DFT results

Formula; Symmetry; Case; Method; EA [eV]
CrLiBr4; -; ultrathin sheet; DFT-PBEsol; 5.22
monoclinic AlGa2B2P5(010) surface; Cm, monoclinic; 5.3 Å film; HISS; 5.15
SrO4Cl2; -; ultrathin sheet; MS0; 1.50
trigonal TiLi2N2(11-20) surface; P-3m1, trigonal; 9.1 Å film; DFT-r2SCAN; 2.08
tetragonal MgCaSi2P4(100) surface; I-4, tetragonal; 9.5 Å film; TASK; 4.40
tetragonal ZnMg3O4(100) surface; P4/nmm, tetragonal; 7.5 Å film; vdW-DF3-opt2; 3.66
orthorhombic YGe2NbO6(010) surface; Amm2, orthorhombic; 6.2 Å film; DFT (LDA); 3.55
monoclinic tribarium tungstate(010) surface; C2/m, monoclinic; 12.1 Å film; HSE12; 1.61
monoclinic GaIn2BiS6(010) surface; P2_1/m, monoclinic; 3.8 Å film; HISS+SOC; 4.16
hexagonal SnGe(10-10) surface; P6_3/mmc, hexagonal; 11.2 Å film, hydrogen-capped; DFT-PBEsol; 4.05
monoclinic CrLiGe2O6(001) surface; C2/c, monoclinic; 5.1 Å film; DFT-PBEsol; 4.91
InAlSe2; P-1; (010) surface, 15.1 Å film; TM; 4.05
trigonal CdNa2STe(11-20) surface; P3m1, trigonal; 4.6 Å film; r²SCAN+SOC; 2.13
orthorhombic bismuth niobate(110) surface; Cmc2_1, orthorhombic; 7.6 Å film; DFT-r2SCAN; 4.12
orthorhombic AuScBaS3(110) surface; Cmcm, orthorhombic; 7.6 Å film; DFT-r2SCAN; 3.17
tetragonal Al2CaTe4(100) surface; I422, tetragonal; 8.0 Å film; DFT-r2SCAN; 3.61